Simulation summary

Pd3CuO (Pm-3m) / PET-OMat-S (machine-learned potential) / polycrystalline shear modulus in the Voigt-Reuss-Hill approximation 27.54 GPa / Hill-averaged Young's modulus 77.32 GPa / elastic constant C11 198.4 GPa / elastic constant C12 101.6 GPa / elastic constant C44 18.52 GPa / isotropic Poisson ratio (VRH) 0.404
cubic inverse perovskite Sr3SiO / PBEsol / polycrystalline shear modulus in the Voigt-Reuss-Hill approximation 41.18 GPa / Hill-averaged Young's modulus 97.96 GPa / elastic constant C11 111.6 GPa / elastic constant C12 23.04 GPa / elastic constant C44 39.24 GPa / isotropic Poisson ratio (VRH) 0.189
MgPdRuGe2 (I-4m2) / MACE-MPA-0 (machine-learned potential) / polycrystalline shear modulus in the Voigt-Reuss-Hill approximation 9.35 GPa / Hill-averaged Young's modulus 27.29 GPa / elastic constant C11 136.4 GPa / elastic constant C12 103.0 GPa / elastic constant C13 99.31 GPa / elastic constant C33 146.3 GPa
Ti3MnFe2 (P4/mmm) / PET-OMat-S (machine-learned potential) / polycrystalline shear modulus in the Voigt-Reuss-Hill approximation 82.09 GPa / Hill-averaged Young's modulus 213.6 GPa / elastic constant C11 337.8 GPa / elastic constant C12 101.9 GPa / elastic constant C13 97.68 GPa / elastic constant C33 338.7 GPa
CsRb3P2Br10 (Pmm2), using the CsRb3P2Cl10 cell parameters / PBEsol / polycrystalline shear modulus in the Voigt-Reuss-Hill approximation 10.90 GPa / Hill-averaged Young's modulus 28.53 GPa / isotropic Poisson ratio (VRH) 0.309 / speed of sound (longitudinal, polycrystalline) 3.041 km/s / polycrystalline transverse sound velocity 1.598 km/s
Hf3PN (Cmcm) / SevenNet-l3i5 (machine-learned potential) / polycrystalline shear modulus in the Voigt-Reuss-Hill approximation 64.05 GPa / Hill-averaged Young's modulus 169.4 GPa / isotropic Poisson ratio (VRH) 0.322 / speed of sound (longitudinal, polycrystalline) 4.423 km/s / polycrystalline transverse sound velocity 2.264 km/s / Debye temperature Θ_D from the average sound velocity 303.3 K
BaYMn4P4 (P4/mmm) / HSE06 (remark: doubtful) / polycrystalline shear modulus in the Voigt-Reuss-Hill approximation 31.64 GPa / Hill-averaged Young's modulus 80.24 GPa / elastic constant C11 131.8 GPa / elastic constant C12 39.16 GPa / elastic constant C13 27.63 GPa / elastic constant C33 82.74 GPa
SrGeF6 (Fm-3m) / PBEsol+D3(BJ)-ATM / polycrystalline shear modulus in the Voigt-Reuss-Hill approximation 20.93 GPa / Hill-averaged Young's modulus 55.85 GPa / elastic constant C11 148.4 GPa / elastic constant C12 10.11 GPa / elastic constant C44 6.55 GPa
Mg4MnPd5 (P4/mmm) / SevenNet-l3i5 (machine-learned potential) (remark: not the ground state) / polycrystalline shear modulus in the Voigt-Reuss-Hill approximation 28.23 GPa / Hill-averaged Young's modulus 78.52 GPa / elastic constant C11 148.4 GPa / elastic constant C12 97.85 GPa / elastic constant C13 112.0 GPa / elastic constant C33 138.9 GPa
Ca2Fe2Ge2N (C2/m) / MACE-MPA-0 (machine-learned potential) / polycrystalline shear modulus in the Voigt-Reuss-Hill approximation 38.86 GPa / Hill-averaged Young's modulus 96.61 GPa / isotropic Poisson ratio (VRH) 0.243 / speed of sound (longitudinal, polycrystalline) 4.783 km/s / polycrystalline transverse sound velocity 2.787 km/s / Debye temperature Θ_D from the average sound velocity 360.4 K
Mn3Ge (Pm-3n), on the lattice of Mo3Ge / MACE-MPA-0 (machine-learned potential) / polycrystalline shear modulus in the Voigt-Reuss-Hill approximation 38.54 GPa / Hill-averaged Young's modulus 67.05 GPa / elastic constant C11 65.24 GPa / elastic constant C12 -6.02 GPa / elastic constant C44 40.61 GPa / isotropic Poisson ratio (VRH) -0.130
ZnZrF6 (P-31c), using the ZnTiF6 cell parameters / PBEsol / polycrystalline shear modulus in the Voigt-Reuss-Hill approximation 26.54 GPa / Hill-averaged Young's modulus 67.45 GPa / elastic constant C11 64.39 GPa / elastic constant C12 28.92 GPa / elastic constant C13 43.66 GPa
Cr3Fe (P63/mmc) / MEAM (force field) / polycrystalline shear modulus in the Voigt-Reuss-Hill approximation 32.49 GPa / Hill-averaged Young's modulus 92.02 GPa / elastic constant C11 229.5 GPa / elastic constant C12 173.6 GPa / elastic constant C13 144.3 GPa / elastic constant C33 261.9 GPa
LiTiRhPb (F-43m) / optB88-vdW / polycrystalline shear modulus in the Voigt-Reuss-Hill approximation 35.73 GPa / Hill-averaged Young's modulus 96.76 GPa / elastic constant C11 143.9 GPa / elastic constant C12 93.91 GPa / elastic constant C44 45.40 GPa
Lu2RuIr (Fm-3m) / MACE-MPA-0 (machine-learned potential) / polycrystalline shear modulus in the Voigt-Reuss-Hill approximation 63.34 GPa / Hill-averaged Young's modulus 164.6 GPa / elastic constant C11 232.0 GPa / elastic constant C12 89.34 GPa / elastic constant C44 58.51 GPa / isotropic Poisson ratio (VRH) 0.300
SbI3 (P-31m) / r2SCAN+rVV10 / polycrystalline shear modulus in the Voigt-Reuss-Hill approximation 6.85 GPa / Hill-averaged Young's modulus 17.34 GPa / elastic constant C11 29.63 GPa / elastic constant C12 8.81 GPa / elastic constant C13 4.74 GPa
CaSe2 (C2/c) / PET-OMAD-S (machine-learned potential) / polycrystalline shear modulus in the Voigt-Reuss-Hill approximation 15.56 GPa / Hill-averaged Young's modulus 41.84 GPa / isotropic Poisson ratio (VRH) 0.345 / speed of sound (longitudinal, polycrystalline) 3.844 km/s / polycrystalline transverse sound velocity 1.872 km/s / Debye temperature Θ_D from the average sound velocity 215.0 K
SrSn3Ti4O12 (Amm2) / MACE-MPA-0+D3(BJ) (machine-learned potential) / polycrystalline shear modulus in the Voigt-Reuss-Hill approximation 37.09 GPa / Hill-averaged Young's modulus 91.77 GPa / isotropic Poisson ratio (VRH) 0.237 / speed of sound (longitudinal, polycrystalline) 4.655 km/s / polycrystalline transverse sound velocity 2.733 km/s / Debye temperature Θ_D from the average sound velocity 375.8 K
Pt10GaPb (Pmmm) / PET-MAD-S 1.6 (machine-learned potential) / polycrystalline shear modulus in the Voigt-Reuss-Hill approximation 43.81 GPa / Hill-averaged Young's modulus 122.1 GPa / isotropic Poisson ratio (VRH) 0.394 / speed of sound (longitudinal, polycrystalline) 3.589 km/s / polycrystalline transverse sound velocity 1.502 km/s / Debye temperature Θ_D from the average sound velocity 201.3 K
KOH (R3m) / SevenNet-l3i5 (machine-learned potential) (remark: doubtful: the cell is unstable against strain in DFT) / polycrystalline shear modulus in the Voigt-Reuss-Hill approximation 5.67 GPa / Hill-averaged Young's modulus 15.29 GPa / elastic constant C11 31.58 GPa / elastic constant C12 27.63 GPa / elastic constant C13 9.97 GPa / elastic constant C33 15.28 GPa
Mg4Hg3S6Se (R3m) / PET-OMat-S (machine-learned potential) / polycrystalline shear modulus in the Voigt-Reuss-Hill approximation 17.42 GPa / Hill-averaged Young's modulus 46.91 GPa / elastic constant C11 79.63 GPa / elastic constant C12 39.52 GPa / elastic constant C13 33.75 GPa / elastic constant C33 84.70 GPa
Na2SnI4 (Cmmm) / PBEsol / polycrystalline shear modulus in the Voigt-Reuss-Hill approximation 6.63 GPa / Hill-averaged Young's modulus 16.65 GPa / isotropic Poisson ratio (VRH) 0.256 / speed of sound (longitudinal, polycrystalline) 2.171 km/s / polycrystalline transverse sound velocity 1.243 km/s
K3Rb3H4Br2 (C2) / PBEsol / polycrystalline shear modulus in the Voigt-Reuss-Hill approximation 7.30 GPa / Hill-averaged Young's modulus 18.40 GPa / isotropic Poisson ratio (VRH) 0.261 / speed of sound (longitudinal, polycrystalline) 2.988 km/s / polycrystalline transverse sound velocity 1.700 km/s
Ag3Ir2Co5 (P3m1) / PET-OMat-S (machine-learned potential) / polycrystalline shear modulus in the Voigt-Reuss-Hill approximation 58.93 GPa / Hill-averaged Young's modulus 158.3 GPa / elastic constant C11 302.7 GPa / elastic constant C12 142.1 GPa / elastic constant C13 98.86 GPa / elastic constant C33 247.0 GPa